[r2SCAN] InGaZnO4 (amorphous, low density, 5.53 g/cm³), O atom (neighbours Ga at 1.80 Å (which has 4 O), Zn at 1.94 Å (4 O), In at 2.22 Å (6 O); 2.55 Å from the defect) at an O vacancy holding two H (charge +1; as two H on metals; the missing O was bonded to 2 In, 1 Ga and 1 Zn; nearest metals Ga at 1.7 Å, Zn at 2.0 Å, In at 2.6 Å, In at 2.9 Å and Ga at 3.1 Å) (remark: a learned potential made the glass; the structure isn't a minimum in HSE06; this form is never the stable one in HSE06): Fermi contact coupling A_iso of ¹⁷O = -20.0 MHz, principal ¹⁷O hyperfine coupling constant of smallest magnitude = -11.8 MHz, intermediate-magnitude ¹⁷O A-tensor principal component = -12.0 MHz, ¹⁷O hyperfine coupling Azz (largest-magnitude principal value) = -36.2 MHz